Simulation summary

* CsBaVO4 (101) [Pnma, no. 62]: r2SCAN ionization energy 4.94 eV
* Cs2MgSnTe4 [C2/c], (001) surface: r²SCAN+rVV10 ionization energy 4.50 eV
* actinium(III) oxide (021) [Cmcm, no. 63]: r2SCAN ionization energy 4.47 eV
* Cs2Te2S (201) [Pnma, no. 62]: r²SCAN+rVV10 ionization energy 4.02 eV
* Li6Sn4S5 (510) [C2/m, no. 12]: r²SCAN+rVV10 ionization energy 4.41 eV
* thallium bismuth selenide (100) [Fd-3m, no. 227]: r2SCAN ionization energy 4.73 eV
* CaMnAlF7 (011) [P2/m, no. 10]: PBEsol ionization energy 5.11 eV
* Cs2Cr2Te3 (001) [P-1, no. 2]: r2SCAN ionization energy 2.55 eV
* thallium(I) hexafluorosilicate (111) [Fm-3m, no. 225]: r²SCAN+rVV10 ionization energy 7.50 eV
* MgSnAsP (102) [I212121, no. 24]: r²SCAN+rVV10 ionization energy 5.37 eV
* MnZrF6·5H2O [C2], (001) surface: r²SCAN+U+rVV10 ionization energy 5.78 eV
* Li3CuO2F2 [C2/m], (101) surface: r²SCAN+rVV10 ionization energy 5.91 eV
* Ca6PbN2Se [Fm-3m], (110) surface: r2SCAN ionization energy 2.13 eV
* BeGeB2N4 [I-42m], (102) surface: r2SCAN ionization energy 5.58 eV
* nickel metavanadate (001) [C2/m, no. 12]: r²SCAN+U ionization energy 7.09 eV
* MgSi2C2 (0001) [P63/mmc, no. 194]: r2SCAN ionization energy 3.48 eV
* Na5InSe4 (111) [Pbca, no. 61]: r²SCAN+rVV10 ionization energy 4.00 eV
* Hg2WO4 [C2/c], (010) surface: r2SCAN ionization energy 7.02 eV
* ScCrTeO6 (0001) [P-31c, no. 163]: r²SCAN+U ionization energy 7.15 eV
* HfSnO3 (0001) [R-3, no. 148]: r2SCAN ionization energy 5.35 eV
* AgAl(AsO4)F (100) [Pnna, no. 52]: r²SCAN+rVV10 ionization energy 6.63 eV
* Be2AlPSe2 (10-10) [P63mc, no. 186]: r2SCAN ionization energy 5.73 eV
* Sc10O6Se9 (132) [C2/m, no. 12]: r²SCAN+rVV10 ionization energy 5.34 eV
* lead chromate (001) [I41/a, no. 88], spin-paired calculation: r2SCAN ionization energy 7.32 eV
* PbTh3O8 (21-1) [P4/nbm, no. 125]: r2SCAN ionization energy 6.21 eV
* ZnZr4N6 [C2/m], (131) surface: PBEsol ionization energy 4.25 eV
* Cu2ZnSnTe2Se2 (100) [C2, no. 5]: r²SCAN+rVV10 ionization energy 4.85 eV
* olivine LiNiAsO4 (101): r²SCAN+U ionization energy 5.88 eV
* IrSiS (100) [P21/c, no. 14]: r2SCAN ionization energy 5.63 eV
* Cs4Hg3ZnGa4Te12 (001) [C2/c, no. 15]: r2SCAN ionization energy 4.32 eV
* selenium(IV) oxide (11-20) [P63/m, no. 176]: r²SCAN+rVV10 ionization energy 7.73 eV
* BiGeAsO6 [P312], (11-22) surface: r2SCAN ionization energy 6.94 eV